Simulation summary

SnZnTe2 (space group P63mc) by GGA-PBE → hole mass (harmonic mean over directions) 0.370 m_e
ordered In0.75Ga0.25Se (space group No. 156), +2% biaxial strain in the (0001) plane by r2SCAN+D4 → mean electron mass 0.08 m_e